Computed values

According to B3LYP-D4/C-PCM with 12 explicit outer waters, [BaF(H2O)7]⁺(aq) (dodecahedral geometry, singlet state) has a ⟨d(Ba–F)⟩ of 2.620 Å, an average Ba–OH₂ bond length of 2.884 Å, a number of hydrogen bonds donated to outer-sphere water molecules of 14 and a hydrogen-bond number NHB (donor: outer waters, acceptor: solute) of 7.